{"formula": "Cu3MnSe2S2", "sg": "No. 35", "xc": "r2SCAN", "single-axis rms displacement u_rms (Cu, 298 K) [Å]": 0.126, "single-axis rms displacement u_rms (Mn, 298 K) [Å]": 0.096, "single-axis rms displacement u_rms (Se, 298 K) [Å]": 0.108, "single-axis rms displacement u_rms (S, 298 K) [Å]": 0.107}
{"formula": "Sr(NO3)2", "sg": "Pa-3", "xc": "r2SCAN", "single-axis rms displacement u_rms (Sr, 298 K) [Å]": 0.118, "single-axis rms displacement u_rms (N, 298 K) [Å]": 0.123, "single-axis rms displacement u_rms (O, 298 K) [Å]": 0.149}
{"formula": "Dy3CuSiS7", "sg": "P63", "xc": "r2SCAN", "single-axis rms displacement u_rms (Dy, 298 K) [Å]": 0.085, "single-axis rms displacement u_rms (Cu, 298 K) [Å]": 0.103, "single-axis rms displacement u_rms (Si, 298 K) [Å]": 0.078, "single-axis rms displacement u_rms (S, 298 K) [Å]": 0.085}
{"formula": "Co3O4 (cobalt(II,III) oxide)", "sg": "No. 227", "xc": "r2SCAN+U", "single-axis rms displacement u_rms (Co, 298 K) [Å]": 0.055, "single-axis rms displacement u_rms (O, 298 K) [Å]": 0.062}
{"formula": "delafossite silver chromite", "sg": "No. 166", "xc": "r2SCAN+U", "single-axis rms displacement u_rms (Ag, 298 K) [Å]": 0.088, "single-axis rms displacement u_rms (Cr, 298 K) [Å]": 0.061, "single-axis rms displacement u_rms (O, 298 K) [Å]": 0.071}
{"formula": "TbPO4", "sg": "I41/amd", "xc": "r2SCAN", "single-axis rms displacement u_rms (Tb, 298 K) [Å]": 0.061, "single-axis rms displacement u_rms (P, 298 K) [Å]": 0.060, "single-axis rms displacement u_rms (O, 298 K) [Å]": 0.082}
{"formula": "SrMoO4 (strontium molybdate)", "sg": "No. 14", "xc": "r2SCAN", "single-axis rms displacement u_rms (Sr, 298 K) [Å]": 0.104, "single-axis rms displacement u_rms (Mo, 298 K) [Å]": 0.093, "single-axis rms displacement u_rms (O, 298 K) [Å]": 0.135}
{"formula": "witherite (BaCO3)", "sg": "Pnma", "xc": "r2SCAN", "single-axis rms displacement u_rms (Ba, 298 K) [Å]": 0.096, "single-axis rms displacement u_rms (C, 298 K) [Å]": 0.097, "single-axis rms displacement u_rms (O, 298 K) [Å]": 0.120}